{"compound": "trigonal MgZn5O6", "space_group": "P-3m1", "method": "B3LYP", "theoretical direct gap Eg,dir [eV]": 3.531}
{"compound": "Sn6SiC", "space_group": "P3m1", "system": "+1.5% biaxial strain in the (0001) plane", "method": "DFT-PBEsol", "density of electronic states g(E) within roughly 0.2 eV on either side of the Fermi level [states/eV per atom]": 0.308, "E_strained − E_unstrained [meV per atom]": 3.656, "⟨σ∥⟩ (tension positive) [GPa]": 1.369}